First-principles data

ωB97M-V//ωB97X-D3(BJ) predicts that the gas-phase dissociation TaF5(SMe2) → TaF4(SMe2) + F (remark: not checked against measurements) has a 0 K bond dissociation energy of 6.18 eV.